Crystal; Case; Theory; In-Sb distance (bond to the leaving group) [Å]; Magnitude of the imaginary frequency [cm-1]
the second transition state in the aqueous cleavage of the In-Sb bond of InCl2(H2O)-SbH2 (a cluster model of InSb) by water; "3 further explicit waters, in pure water, hydrolysis; at this point: In-Sb breaks"; B3LYP-D4/C-PCM; 3.494; 30